Computed values

transition-state theory on HSE06-D3(BJ)//r2SCAN+rVV10 with a ωB97M-V cluster correction gives the etch step (*N)2(*NH)Si(CF3) + HCl(g) → (*N)2(*NH)SiCl + CHF3(g) (HCl replacing CF3) on (0001) face of beta-Si3N4 carrying 6.0 NH2 and 6.0 NH groups per square nanometer (1.50 nm² surface cell) (remark: r2SCAN+rVV10 missed its lab check on barriers) a log10 of the forward rate per vacant site (s⁻¹) from the gas at a reactant partial pressure of 1 Torr and 25 °C of -34.3, a log10 of the forward rate per vacant site (s⁻¹) from the gas at a reactant partial pressure of 1 Torr and 250 °C of -18.2, a log10 of the forward rate per vacant site (s⁻¹) from the gas at a reactant partial pressure of 1 Torr and 600 °C of -9.5, a log10 of the forward rate constant (s⁻¹) at 25 °C, starting from the adsorbed reactant of -28.4 and a log10 of the forward rate constant (s⁻¹) at 250 °C, starting from the adsorbed reactant of -11.1.
rev-vdW-DF2//r2SCAN+rVV10 predicts that the etch step *WF4 + *F → WF5(g) (the W is an adatom, and takes F from the terrace) on W(110) with 3.5 F per nm² on its terrace (1.13 nm² cell) (remark: not checked against measurements; the reference surface isn't in its lowest form; the surface rearranged as it relaxed) has an activation energy Ea of 0.81 eV and a reverse barrier from an intermediate of 0.15 eV.